First-principles data

When trigonal WMo<sub>3</sub>N<sub>4</sub> (P-3m1) ((0001) plane strained biaxially by +2%) is calculated with TPSS, the DOS near E<sub>F</sub> (about ±0.2 eV) is 0.387 states/eV per atom.
We ran r2SCAN meta-GGA on ZrNbC2 (Pmmn) and found that its E<sub>f</sub> is -0.90 eV/atom.
We ran r2SCAN+D3(BJ) on monoclinic MgCdZn<sub>2</sub>O<sub>4</sub> (Pm) (+4.5% shear, axes [100] and [010]) and found that its calculated minimum direct band gap is 1.185 eV.
We ran SevenNet-l3i5+D3(BJ) (machine-learned potential) on 2H-SnS<sub>2</sub> (P-3m1) (ε_[11-20] = -2%, uniaxial) and found that its cell volume per atom is 22.4 A^3/atom.
When orthorhombic NbW<sub>3</sub>Si<sub>4</sub> (Pmm2) is calculated with BLYP, the DOS near E<sub>F</sub> (about ±0.2 eV) is 0.419 states/eV per atom.
When Pb3ZrTi2O9 (Pmm2) (-2% biaxial strain in the (100) plane) is calculated with DFT (PBEsol), the harmonic mean of the directional hole effective masses is 0.459 mₑ, the ΔE vs. the undeformed cell is 7.161 meV per atom and the avg. in-plane stress (+ = tension) is -4.264 GPa.
When rhombohedral PbGeSe<sub>3</sub> (R3m) (cell parameters taken from PbSiSe<sub>3</sub>) is calculated with LDA (VWN), the DOS near E<sub>F</sub> (about ±0.2 eV) is 0.328 states/eV per atom.
When monoclinic SbNbO<sub>4</sub> (P2<sub>1</sub>/c) (P-1 before relaxation) is calculated with DFT (PBEsol), the ε<sub>s</sub> is 37.0.